Simulation summary

r2SCAN+D4 predicts that 2H-tungsten sulfide selenide [P6_3mc, No. 186] has an E_exfol of 21.8 meV Å⁻². r²SCAN gives Si(BO3)Cl [P-1, No. 2] an E_exfol of 4.2 meV Å⁻².